First-principles data

Ag (Fm-3m), In-Pd complex formed by replacing two Ag atoms with one In and one Pd, 108-site supercell, 5.04 Å apart, on lattice sites 5.03 Å apart, sharing 2 host neighbours / r²SCAN / shortest palladium-silver distance 2.88 Å / off-centre shift of palladium relative to its lattice site 0.01 Å